| formula | symmetry | theory | longitudinal speed of sound in a polycrystal [km/s] | transverse speed of sound in a polycrystal [km/s] | elastic Debye temperature [K] | experiment |
|---|---|---|---|---|---|---|
| In2Ga2AlPAs4 | Cm | PET-OMat-S (machine-learned potential) | 4.630 | 2.632 | 296.8 | - |
| NaCl (table salt) | - | GGA-PBE | 4.562 | 2.632 | 306.2 | longitudinal speed of sound 4.528 km/s (rock salt, 297 K, Hill average of measured single-crystal constants, resonance), transverse speed of sound 2.61 km/s (300 K, isotropic average from single-crystal constants), Debye temperature 321 K (0 K) |
| Sc2AlInSi4O14 | C2, #5 | GGA-PBEsol | 7.912 | 3.853 | 576.9 | - |
| RhCo2 intermetallic | P-3m1, #164 | GGA-PBE | 6.011 | 3.300 | 475.2 | - |
| half-Heusler ScPdSb | - | GGA-PBEsol | 4.963 | 2.647 | 320.4 | - |
| Na3LiAl4O8 (sodium lithium aluminum oxide) | C2, #5 | GGA-PBEsol | 7.105 | 3.872 | 559.3 | - |
| Ca3CO | Pm-3m, #221 | DFT-LDA | 7.408 | 4.510 | 573.7 | - |
| SnSi3C4 | P-43m | PET-OMat-S (machine-learned potential) | 9.260 | 5.817 | 837.7 | - |